Relaxed structures from a DFT study of Co on C's site at the Lomer edge dislocation in C (Fd-3m)

They can include metastable forms and reference structures, such as a clean host or a free molecule. Learned potentials proposed many of the starting structures, and made any amorphous part.

The defect in the dipole's cell (C559Co, charge +1), relaxed in r2SCAN:
560
Lattice="12.608 -12.6352 -1.2587 12.6073 12.6352 1.2585 0 0 10.0687" pbc="T T T"
C 12.616 -11.273 0
C 13.984 -10.379 -0.001
C 11.483 -10.334 0
C 12.909 -7.666 0
C 15.446 -7.688 -0.001
C 7.971 -7.559 0
C 10.435 -7.632 0
C 11.687 -6.758 0
C 14.19 -6.771 -0.001
C 16.753 -6.782 -0.001
C 6.722 -6.728 0
C 9.224 -6.737 0
C 5.48 -4.226 0
C 7.963 -4.226 0
C 10.399 -4.129 0
C 12.866 -4.07 -0.001
C 15.411 -4.035 -0.001
C 18.016 -3.975 -0.001
C 20.643 -3.975 -0.001
C 6.722 -3.429 0
C 4.309 -3.3 0
C 9.135 -3.3 0
C 11.558 -3.188 -0.001
C 14.063 -3.149 -0.001
C 16.647 -3.093 -0.001
C 22.012 -3.093 -0.001
C 19.33 -3.005 -0.001
C 5.922 -0.845 0
C 7.521 -0.845 0
C 0.983 -0.472 -0.001
C 3.495 -0.544 -0.001
C 9.948 -0.544 -0.001
C 12.46 -0.472 -0.001
C 14.991 -0.428 -0.002
C 23.668 -0.428 -0.003
C 17.598 -0.334 -0.013
C 21.061 -0.334 -0.013
C 12.471 -12.16 1.259
C 14.067 -9.484 1.258
C 11.564 -9.442 1.259
C 12.869 -8.562 1.259
C 15.413 -8.6 1.258
C 10.402 -8.502 1.259
C 6.722 -5.892 1.261
C 9.225 -5.888 1.26
C 11.687 -5.874 1.258
C 14.19 -5.863 1.258
C 16.752 -5.854 1.258
C 19.33 -5.849 1.258
C 5.467 -5.061 1.259
C 7.976 -5.061 1.259
C 10.437 -4.998 1.258
C 12.908 -4.966 1.258
C 15.445 -4.947 1.258
C 18.034 -4.908 1.258
C 6.722 -2.621 1.258
C 4.376 -2.434 1.258
C 9.068 -2.435 1.258
C 11.467 -2.296 1.258
C 13.977 -2.255 1.258
C 16.58 -2.19 1.258
C 22.08 -2.19 1.258
C 19.33 -2.083 1.258
C 5.636 -1.671 1.258
C 7.808 -1.671 1.258
C 3.314 -1.431 1.258
C 10.13 -1.431 1.258
C 12.603 -1.359 1.258
C 15.136 -1.31 1.258
C 23.523 -1.31 1.258
C 17.772 -1.199 1.258
C 20.887 -1.199 1.258
C 5.168 1.191 1.258
C 8.275 1.191 1.258
C 2.536 1.312 1.258
C 10.907 1.312 1.258
C 13.436 1.362 1.258
C 15.892 1.432 1.258
C 22.766 1.432 1.258
C 18.142 1.547 1.259
C 20.516 1.546 1.258
C 6.721 2.075 1.258
C 3.976 2.186 1.258
C 9.467 2.186 1.258
C 12.067 2.256 1.258
C 14.569 2.301 1.258
C 16.967 2.427 1.258
C 21.691 2.427 1.258
Co 19.329 2.72 1.256
C 5.427 4.905 1.258
C 8.016 4.905 1.258
C 10.605 4.947 1.258
C 13.142 4.969 1.258
C 15.616 5.003 1.258
C 18.08 5.076 1.258
C 6.722 5.846 1.258
C 9.298 5.853 1.258
C 11.861 5.864 1.258
C 14.364 5.878 1.258
C 16.827 5.898 1.258
C 15.651 8.507 1.258
C 10.64 8.6 1.258
C 13.185 8.565 1.258
C 14.492 9.447 1.258
C 11.988 9.486 1.258
C 12.609 -11.273 2.517
C 13.981 -10.379 2.517
C 11.473 -10.335 2.518
C 12.91 -7.665 2.517
C 15.446 -7.688 2.517
C 10.439 -7.628 2.519
C 7.989 -7.539 2.541
C 11.689 -6.756 2.517
C 14.191 -6.77 2.517
C 16.753 -6.782 2.517
C 6.722 -6.719 2.526
C 9.234 -6.726 2.525
C 5.48 -4.225 2.517
C 7.964 -4.225 2.517
C 10.4 -4.128 2.517
C 12.866 -4.07 2.517
C 15.411 -4.035 2.517
C 18.016 -3.975 2.517
C 20.643 -3.975 2.517
C 6.722 -3.428 2.517
C 4.308 -3.299 2.517
C 9.135 -3.299 2.517
C 11.559 -3.187 2.516
C 14.063 -3.149 2.517
C 16.647 -3.093 2.517
C 22.012 -3.093 2.517
C 19.33 -3.005 2.517
C 5.922 -0.845 2.517
C 7.521 -0.845 2.517
C 0.983 -0.472 2.517
C 3.495 -0.544 2.517
C 9.948 -0.544 2.517
C 12.46 -0.472 2.517
C 14.991 -0.428 2.519
C 23.668 -0.428 2.519
C 17.598 -0.334 2.529
C 21.061 -0.334 2.529
C 4.999 0.314 2.517
C 8.444 0.314 2.517
C 2.394 0.428 2.517
C 11.05 0.428 2.517
C 13.581 0.476 2.517
C 16.087 0.545 2.521
C 22.571 0.545 2.521
C 18.524 0.826 2.533
C 20.134 0.826 2.533
C 6.722 2.999 2.517
C 4.042 3.09 2.517
C 9.401 3.09 2.517
C 11.984 3.151 2.517
C 14.488 3.193 2.518
C 16.913 3.301 2.525
C 21.745 3.301 2.525
C 5.409 3.972 2.517
C 8.034 3.971 2.517
C 10.638 4.035 2.517
C 13.182 4.074 2.517
C 15.649 4.134 2.518
C 18.072 4.254 2.54
C 20.587 4.254 2.54
C 16.826 6.748 2.518
C 9.299 6.781 2.517
C 11.861 6.772 2.517
C 14.364 6.761 2.517
C 15.614 7.637 2.516
C 8.017 7.728 2.517
C 10.606 7.688 2.517
C 13.143 7.669 2.517
C 14.584 10.34 2.517
C 12.074 10.381 2.517
C 13.448 11.277 2.517
C 19.329 3.558 2.723
C 12.467 -12.16 3.776
C 14.066 -9.484 3.776
C 11.562 -9.442 3.776
C 12.869 -8.562 3.776
C 15.413 -8.6 3.775
C 10.402 -8.5 3.776
C 6.722 -5.886 3.78
C 9.229 -5.881 3.78
C 11.688 -5.872 3.776
C 14.19 -5.863 3.775
C 16.753 -5.854 3.775
C 19.33 -5.849 3.775
C 5.466 -5.057 3.778
C 7.978 -5.057 3.778
C 10.44 -4.994 3.777
C 12.909 -4.966 3.775
C 15.445 -4.947 3.776
C 18.034 -4.908 3.776
C 6.722 -2.62 3.775
C 4.375 -2.433 3.775
C 9.068 -2.433 3.775
C 11.467 -2.295 3.775
C 13.976 -2.255 3.776
C 16.578 -2.192 3.778
C 22.081 -2.192 3.778
C 19.33 -2.084 3.778
C 5.636 -1.671 3.775
C 7.808 -1.671 3.775
C 3.314 -1.43 3.775
C 10.13 -1.43 3.775
C 12.603 -1.358 3.775
C 15.136 -1.311 3.777
C 23.523 -1.311 3.777
C 17.77 -1.202 3.783
C 20.889 -1.202 3.783
C 5.168 1.191 3.775
C 8.276 1.191 3.775
C 2.534 1.312 3.776
C 10.909 1.312 3.776
C 13.442 1.362 3.776
C 15.915 1.433 3.778
C 22.744 1.433 3.778
C 18.239 1.674 3.785
C 20.419 1.673 3.785
C 6.721 2.075 3.775
C 3.975 2.186 3.775
C 9.468 2.186 3.775
C 12.07 2.256 3.776
C 14.579 2.3 3.776
C 16.979 2.437 3.779
C 21.679 2.437 3.779
C 19.329 2.625 3.826
C 5.427 4.905 3.775
C 8.016 4.905 3.775
C 10.605 4.947 3.775
C 13.141 4.97 3.776
C 15.612 5.007 3.778
C 18.062 5.096 3.8
C 6.722 5.846 3.775
C 9.298 5.853 3.775
C 11.86 5.865 3.775
C 14.362 5.879 3.776
C 16.817 5.909 3.783
C 15.651 8.508 3.775
C 10.64 8.6 3.776
C 13.185 8.566 3.775
C 14.492 9.448 3.775
C 11.988 9.486 3.775
C 12.608 -11.273 5.034
C 13.981 -10.379 5.034
C 11.471 -10.335 5.034
C 12.91 -7.665 5.034
C 15.446 -7.688 5.034
C 7.98 -7.557 5.034
C 10.438 -7.628 5.034
C 11.689 -6.756 5.034
C 14.191 -6.771 5.034
C 16.753 -6.783 5.034
C 6.722 -6.726 5.034
C 9.229 -6.732 5.034
C 5.479 -4.221 5.034
C 7.964 -4.221 5.034
C 10.402 -4.125 5.034
C 12.866 -4.069 5.034
C 15.411 -4.036 5.035
C 18.016 -3.975 5.035
C 20.643 -3.975 5.035
C 6.722 -3.426 5.034
C 4.307 -3.297 5.034
C 9.136 -3.297 5.034
C 11.56 -3.186 5.034
C 14.063 -3.149 5.034
C 16.647 -3.093 5.035
C 22.013 -3.094 5.035
C 19.33 -3.005 5.035
C 5.922 -0.844 5.034
C 7.521 -0.844 5.034
C 0.982 -0.472 5.034
C 3.495 -0.543 5.034
C 9.949 -0.543 5.034
C 12.462 -0.472 5.034
C 14.995 -0.426 5.035
C 23.664 -0.426 5.035
C 17.603 -0.318 5.036
C 21.056 -0.318 5.036
C 4.999 0.314 5.034
C 8.444 0.315 5.034
C 2.392 0.428 5.034
C 11.051 0.428 5.034
C 13.584 0.475 5.034
C 16.097 0.546 5.035
C 22.562 0.546 5.035
C 18.526 0.843 5.038
C 20.132 0.842 5.038
C 6.722 2.999 5.034
C 4.042 3.09 5.034
C 9.401 3.09 5.034
C 11.985 3.151 5.034
C 14.49 3.193 5.035
C 16.913 3.307 5.037
C 21.745 3.307 5.037
C 5.409 3.971 5.034
C 8.034 3.971 5.034
C 10.638 4.035 5.034
C 13.183 4.073 5.034
C 15.649 4.136 5.035
C 18.083 4.238 5.043
C 20.575 4.238 5.043
C 9.299 6.781 5.034
C 11.861 6.772 5.034
C 14.363 6.763 5.034
C 16.822 6.754 5.038
C 15.611 7.641 5.036
C 8.017 7.728 5.034
C 10.606 7.688 5.034
C 13.142 7.669 5.034
C 14.583 10.34 5.034
C 12.075 10.38 5.035
C 13.447 11.277 5.034
C 19.329 3.441 5.066
C 12.467 -12.16 6.292
C 14.066 -9.484 6.292
C 11.562 -9.442 6.292
C 12.869 -8.562 6.292
C 15.413 -8.6 6.292
C 10.402 -8.5 6.291
C 6.722 -5.886 6.288
C 9.229 -5.881 6.288
C 11.688 -5.872 6.292
C 14.19 -5.863 6.292
C 16.752 -5.855 6.292
C 19.33 -5.85 6.292
C 5.466 -5.057 6.29
C 7.978 -5.057 6.29
C 10.44 -4.995 6.291
C 12.909 -4.966 6.293
C 15.445 -4.948 6.292
C 18.034 -4.908 6.292
C 6.722 -2.62 6.293
C 4.375 -2.433 6.293
C 9.068 -2.433 6.293
C 11.468 -2.295 6.293
C 13.977 -2.254 6.293
C 16.58 -2.188 6.292
C 22.079 -2.188 6.292
C 19.33 -2.08 6.292
C 5.636 -1.671 6.293
C 7.808 -1.671 6.293
C 3.313 -1.43 6.293
C 10.13 -1.43 6.293
C 12.604 -1.358 6.293
C 15.137 -1.31 6.292
C 23.521 -1.31 6.293
C 17.772 -1.193 6.292
C 20.887 -1.194 6.292
C 5.167 1.191 6.293
C 8.276 1.191 6.293
C 2.534 1.312 6.293
C 10.91 1.312 6.293
C 13.444 1.362 6.293
C 15.917 1.434 6.292
C 22.741 1.434 6.292
C 18.241 1.673 6.292
C 20.418 1.673 6.292
C 6.721 2.075 6.293
C 3.975 2.186 6.293
C 9.468 2.186 6.293
C 12.07 2.256 6.293
C 14.58 2.3 6.292
C 16.98 2.438 6.292
C 21.678 2.438 6.292
C 19.329 2.623 6.292
C 5.427 4.905 6.293
C 8.016 4.905 6.293
C 10.605 4.947 6.292
C 13.141 4.97 6.292
C 15.613 5.007 6.292
C 18.071 5.078 6.292
C 6.722 5.846 6.293
C 9.298 5.853 6.293
C 11.86 5.864 6.292
C 14.362 5.879 6.292
C 16.822 5.903 6.292
C 15.649 8.511 6.292
C 10.64 8.599 6.293
C 13.185 8.566 6.293
C 14.491 9.449 6.293
C 11.988 9.486 6.293
C 11.473 -10.335 7.55
C 10.439 -7.628 7.549
C 7.989 -7.539 7.527
C 6.722 -6.719 7.542
C 9.234 -6.726 7.543
C 16.646 -3.094 7.55
C 22.013 -3.094 7.55
C 19.33 -3.005 7.55
C 17.603 -0.318 7.549
C 21.056 -0.318 7.549
C 16.097 0.546 7.55
C 22.562 0.546 7.55
C 18.526 0.843 7.547
C 20.132 0.842 7.547
C 16.913 3.307 7.548
C 21.745 3.307 7.548
C 19.329 3.442 7.518
C 15.649 4.136 7.55
C 18.083 4.238 7.542
C 20.575 4.238 7.542
C 16.822 6.754 7.546
C 15.611 7.641 7.549
C 12.609 -11.273 7.55
C 13.981 -10.379 7.551
C 12.91 -7.665 7.551
C 15.446 -7.688 7.551
C 11.689 -6.756 7.551
C 14.191 -6.771 7.551
C 16.753 -6.783 7.551
C 5.48 -4.225 7.551
C 7.964 -4.225 7.55
C 10.4 -4.128 7.551
C 12.866 -4.07 7.551
C 15.41 -4.036 7.55
C 18.016 -3.975 7.55
C 20.643 -3.975 7.55
C 6.722 -3.428 7.551
C 4.308 -3.299 7.551
C 9.135 -3.299 7.551
C 11.559 -3.188 7.551
C 14.063 -3.149 7.551
C 5.922 -0.844 7.551
C 7.521 -0.845 7.551
C 0.982 -0.472 7.551
C 3.495 -0.544 7.551
C 9.949 -0.544 7.551
C 12.462 -0.472 7.551
C 14.995 -0.426 7.55
C 23.664 -0.426 7.55
C 4.999 0.314 7.551
C 8.444 0.314 7.551
C 2.392 0.428 7.551
C 11.051 0.428 7.551
C 13.584 0.475 7.551
C 6.722 2.999 7.551
C 4.042 3.09 7.551
C 9.401 3.09 7.551
C 11.985 3.151 7.551
C 14.49 3.193 7.55
C 5.409 3.971 7.551
C 8.034 3.971 7.551
C 10.638 4.035 7.551
C 13.183 4.073 7.551
C 9.299 6.781 7.551
C 11.861 6.772 7.551
C 14.363 6.763 7.551
C 8.017 7.727 7.551
C 10.606 7.687 7.551
C 13.142 7.669 7.551
C 14.583 10.34 7.551
C 12.074 10.381 7.551
C 13.447 11.277 7.551
C 12.471 -12.16 8.809
C 14.067 -9.484 8.809
C 11.563 -9.442 8.809
C 12.869 -8.562 8.809
C 15.413 -8.6 8.809
C 10.402 -8.502 8.808
C 6.722 -5.892 8.807
C 9.225 -5.888 8.808
C 11.687 -5.874 8.81
C 14.19 -5.863 8.81
C 16.752 -5.854 8.809
C 19.33 -5.849 8.809
C 5.467 -5.061 8.809
C 7.976 -5.061 8.809
C 10.437 -4.998 8.81
C 12.908 -4.966 8.81
C 15.445 -4.947 8.809
C 18.034 -4.908 8.809
C 6.722 -2.621 8.81
C 4.376 -2.435 8.81
C 9.068 -2.435 8.81
C 11.467 -2.296 8.81
C 13.976 -2.255 8.809
C 16.578 -2.192 8.807
C 22.081 -2.192 8.807
C 19.33 -2.084 8.807
C 5.636 -1.671 8.81
C 7.808 -1.671 8.81
C 3.314 -1.431 8.81
C 10.13 -1.431 8.81
C 12.603 -1.359 8.809
C 15.136 -1.311 8.808
C 23.523 -1.311 8.808
C 17.77 -1.202 8.802
C 20.889 -1.202 8.802
C 5.168 1.191 8.81
C 8.276 1.191 8.81
C 2.534 1.312 8.81
C 10.909 1.312 8.81
C 13.442 1.362 8.809
C 15.915 1.433 8.807
C 22.744 1.433 8.807
C 18.239 1.674 8.8
C 20.419 1.673 8.8
C 6.721 2.075 8.81
C 3.975 2.186 8.81
C 9.468 2.186 8.81
C 12.07 2.256 8.809
C 14.579 2.3 8.809
C 16.979 2.437 8.805
C 21.679 2.437 8.805
C 19.329 2.625 8.758
C 5.427 4.905 8.81
C 8.016 4.905 8.81
C 10.605 4.947 8.81
C 13.141 4.97 8.809
C 15.612 5.007 8.807
C 18.062 5.096 8.785
C 6.722 5.846 8.81
C 9.298 5.853 8.81
C 11.86 5.864 8.81
C 14.362 5.879 8.809
C 16.817 5.909 8.801
C 15.651 8.507 8.81
C 10.641 8.599 8.809
C 13.185 8.565 8.81
C 14.492 9.448 8.81
C 11.988 9.486 8.809
C 19.329 3.559 9.86
C 18.072 4.254 10.045
C 20.587 4.254 10.045
C 5 0.314 10.068
C 8.444 0.314 10.068
C 2.394 0.427 10.068
C 11.05 0.428 10.068
C 13.581 0.475 10.068
C 16.087 0.545 10.064
C 22.571 0.545 10.064
C 18.524 0.827 10.052
C 20.134 0.826 10.052
C 6.722 2.999 10.068
C 4.042 3.09 10.068
C 9.401 3.09 10.068
C 11.985 3.151 10.068
C 14.488 3.193 10.067
C 16.913 3.301 10.06
C 21.745 3.301 10.06
C 5.409 3.971 10.068
C 8.034 3.971 10.068
C 10.638 4.035 10.068
C 13.182 4.074 10.068
C 15.65 4.134 10.067
C 16.826 6.748 10.067
C 9.299 6.781 10.068
C 11.861 6.772 10.068
C 14.364 6.761 10.068
C 15.614 7.637 10.069
C 8.017 7.728 10.068
C 10.606 7.688 10.068
C 13.143 7.669 10.068
C 14.584 10.339 10.068
C 12.075 10.38 10.068
C 13.448 11.276 10.068
